Calculations on a (001) film of TiNiAl2 (about 12 Å thick (on the ordered crystal's own axes), with Ge for the outermost Al) with LDA yield a theoretical band gap Eg of 0.00 eV.